Calculated properties

Formula  Symmetry  Case  Theory  Total energy with respect to the Cmmm-ordered phase [meV atom⁻¹]
Pb4SSeTe2  Imma  Imma order with 62% unlike pairs  PBEsol  -10.78